First-principles data

## ordered Hf<sub>0.5</sub>Zr<sub>0.5</sub>O<sub>2</sub> (Pc), aluminum-for-hafnium substitution, polar orthorhombic, layer-by-layer Hf/Zr ordering on (001), defect charge -1
DFT (r2SCAN) results
remark: such values missed their lab check, which had only other elements
initial-state Zr 3d BE shift vs. pristine bulk (one atom, 3.2 Å from defect center): -0.20 eV
initial-state Zr 3d core-level binding-energy shift relative to the perfect crystal, averaged over 2 atoms 3.4 Å from the defect center: -0.15 eV
initial-state Zr 3d BE shift vs. pristine bulk (one atom, 3.5 Å from defect center): -0.19 eV
initial-state Zr 3d BE shift vs. pristine bulk (one atom, 4.1 Å from defect center): -0.35 eV

## monoclinic ZrO<sub>2</sub>, vacant oxygen site, defect charge 0, O site with CN = 4, host d(O–Zr) = 2.15–2.27 Å
DFT (r2SCAN) results
remark: such values missed their lab check, which had only other elements
initial-state Zr 3d core-level binding-energy shift relative to the perfect crystal (single atom 2.2 Å from the defect center, lower value of the 2 inequivalent sites at that distance): -0.43 eV
initial-state ΔE<sub>B</sub>(Zr 3d) w.r.t. perfect crystal (one atom at r = 2.2 Å from defect center, higher-valued of 2 site types at this r): -0.23 eV
initial-state Zr 3d core-level binding-energy shift relative to the perfect crystal (single atom 2.3 Å from the defect center, lower value of the 2 inequivalent sites at that distance): -0.43 eV
initial-state ΔE<sub>B</sub>(Zr 3d) w.r.t. perfect crystal (one atom at r = 2.3 Å from defect center, higher-valued of 2 site types at this r): -0.17 eV